{"formula": "monoclinic CaNiOTe", "sg": "P21/m", "xc": "r²SCAN", "electron effective mass m_n* (density of states) [m0]": 3.9, "conduction band effective density of states N_c at room temperature [per cm³]": 1.9e+20, "energy distance to the next-lowest conduction band with the same spin orientation [eV]": 0.00, "effective mass (holes) [m0]": 0.74, "m*_DOS,h [m0]": 1.1, "N_V (300 K) [per cm³]": 3e+19}
{"formula": "NpHS", "sg": "P-6m2", "xc": "r²SCAN", "electron effective mass m_n* (density of states) [m0]": 0.35, "conduction band effective density of states N_c at room temperature [per cm³]": 5.3e+18, "energy distance to the next-lowest conduction band with the same spin orientation [eV]": 0.62, "effective mass (holes) [m0]": 0.96, "m*_DOS,h [m0]": 1.9, "N_V (300 K) [per cm³]": 6.8e+19}
{"formula": "AgTeO2(NO3)", "sg": "Pbcn", "xc": "r²SCAN", "electron effective mass m_n* (density of states) [m0]": 3.3, "conduction band effective density of states N_c at room temperature [per cm³]": 1.5e+20, "spacing of the two lowest CBs [eV]": 0.00, "effective mass (holes) [m0]": 3.4, "m*_DOS,h [m0]": 8.9, "N_V (300 K) [per cm³]": 6.6e+20}
{"formula": "monoclinic ordered Mg0.5Hg0.5Se", "sg": "Cm", "xc": "r²SCAN+rVV10", "electron effective mass m_n* (density of states) [m0]": 0.13, "conduction band effective density of states N_c at room temperature [per cm³]": 1.2e+18, "spacing of the two lowest CBs [eV]": 1.31, "effective mass (holes) [m0]": 0.69, "m*_DOS,h [m0]": 1.1, "N_V (300 K) [per cm³]": 3e+19}
{"formula": "trigonal CrSnSbO6", "sg": "P-31c", "xc": "r²SCAN+U", "electron effective mass m_n* (density of states) [m0]": 0.32, "conduction band effective density of states N_c at room temperature [per cm³]": 4.6e+18, "energy distance to the next-lowest conduction band with the same spin orientation [eV]": 1.46, "effective mass (holes) [m0]": 4.1, "m*_DOS,h [m0]": 5.2, "N_V (300 K) [per cm³]": 3e+20}
{"formula": "Na5PS4F2", "sg": "Amm2", "xc": "r²SCAN", "electron effective mass m_n* (density of states) [m0]": 2.0, "conduction band effective density of states N_c at room temperature [per cm³]": 7.1e+19, "spacing of the two lowest CBs [eV]": 1.14, "effective mass (holes) [m0]": 2.0, "m*_DOS,h [m0]": 3.2, "N_V (300 K) [per cm³]": 1.4e+20}
{"formula": "monoclinic SrCa3IrO6", "sg": "C2", "xc": "r²SCAN", "electron effective mass m_n* (density of states) [m0]": 12, "conduction band effective density of states N_c at room temperature [per cm³]": 1e+21, "energy distance to the next-lowest conduction band with the same spin orientation [eV]": 0.00, "effective mass (holes) [m0]": 5.4, "m*_DOS,h [m0]": 8.2, "N_V (300 K) [per cm³]": 5.8e+20}
{"formula": "monoclinic K3Pa2UN6", "sg": "C2/m", "xc": "r²SCAN", "electron effective mass m_n* (density of states) [m0]": 11, "conduction band effective density of states N_c at room temperature [per cm³]": 9.7e+20, "energy distance to the next-lowest conduction band with the same spin orientation [eV]": 0.00, "m*_DOS,h [m0]": 23, "N_V (300 K) [per cm³]": 2.8e+21, "spacing between the uppermost valence band and the next one of like spin [eV]": 1.13}
{"formula": "trigonal K2Pt(PO4)2", "sg": "P-3", "xc": "r²SCAN", "electron effective mass m_n* (density of states) [m0]": 34, "conduction band effective density of states N_c at room temperature [per cm³]": 4.9e+21, "spacing of the two lowest CBs [eV]": 0.00, "effective mass (holes) [m0]": 11, "m*_DOS,h [m0]": 18, "N_V (300 K) [per cm³]": 2e+21}
{"formula": "tetragonal YScV2O8", "sg": "I-4m2", "xc": "r²SCAN", "electron effective mass m_n* (density of states) [m0]": 1.2, "conduction band effective density of states N_c at room temperature [per cm³]": 3.2e+19, "spacing of the two lowest CBs [eV]": 0.66, "effective mass (holes) [m0]": 4.0, "m*_DOS,h [m0]": 5.5, "N_V (300 K) [per cm³]": 3.2e+20}
{"formula": "monoclinic Mn3Al4Cr2O12", "sg": "C2/m", "xc": "r²SCAN+U", "electron effective mass m_n* (density of states) [m0]": 2.7, "conduction band effective density of states N_c at room temperature [per cm³]": 1.1e+20, "energy distance to the next-lowest conduction band with the same spin orientation [eV]": 0.01, "effective mass (holes) [m0]": 22, "m*_DOS,h [m0]": 15, "N_V (300 K) [per cm³]": 1.5e+21}
{"formula": "triclinic Rb5Co2O4", "sg": "P-1", "xc": "r²SCAN", "electron effective mass m_n* (density of states) [m0]": 18, "conduction band effective density of states N_c at room temperature [per cm³]": 1.9e+21, "energy distance to the next-lowest conduction band with the same spin orientation [eV]": 0.31, "m*_DOS,h [m0]": 31, "N_V (300 K) [per cm³]": 4.3e+21, "spacing between the uppermost valence band and the next one of like spin [eV]": 0.01}